DFT results

With r2SCAN, we obtain for ruthenium interstitial in amorphous La2Hf2O7 (q = +3, ensemble mean over amorphous models, lowest-energy site in each) (remark: a learned potential made the glass) a Bader partial charge of ruthenium of 1.40 e and a N↑ − N↓ of 3 μB.